Calculated properties

Crystal, Space group, System, Theory, Theoretical VBM–CBM gap [eV], measured
MgZnO2, R-3m, -, HSE06@PBE, 4.5, Mg0.5Zn0.5O (alloy): band gap = 4.5 eV (film)
2H-WTe2, P63/mmc, -, LDA, 0.8, "WTe2 (1T', 6-layer polytype): band gap = 0.06 eV (quantum spin Hall monolayer on bilayer graphene/6H-SiC, ARPES)"
In3Al3P3Sb2As, P31m, "(10-10)-oriented surface, d_slab = 12.6 Å", r²SCAN, 1.0, -
ordered Cd0.5Zn0.5S, R3m, -, HSE06@PBE, 2.2, -
LuYPCl, R3m, "(11-20) surface, 7.8 Å film", GGA-PBEsol, 0.0, -
YNiO3, Pnma, -, HSE, 0.0, -
ordered GeS0.25Te0.25Se0.5, Pm, -, HSE06@PBE, 1.2, -
Ta2O5, Pmmn, -, HSE06@PBE, 4.1, Ta2O5 (phase not stated): band gap = 4.0 eV (n-type)
CuAgBr2, P-4m2, -, PBE0, 2.7, -
RuTi, -, "(110) film, about 9 Å thick, with Ni for the outermost Ru", LDA, 0.0, -
ordered LiBiSe1.5S0.5, Imm2, "(100)-oriented surface, d_slab = 14.0 Å", PBE0@PBE, 1.8, -
BaRhAgAs2, I-4m2, "(100)-oriented surface, d_slab = 4.4 Å", GGA-PBE, 0.0, -